Computed values

amorphous InGaZnO4 of low density (5.53 g/cm³), O atom (bonded to 2 In and 2 Zn; 3.83 Å from the defect) at interstitial H (charge -1; as a hydroxyl; nearest metals Zn at 2.4 Å, In at 2.5 Å, In at 2.5 Å, In at 2.6 Å and Ga at 2.9 Å); LAK on r2SCAN geometries (remark: such values missed their lab check; a learned potential made the glass; it may ionize in a larger cell; metals trap two of the electrons, and in HSE06 such forms are almost never as stable as charge +1); C_Q (e²qQ/h) of ¹⁷O 2.26 MHz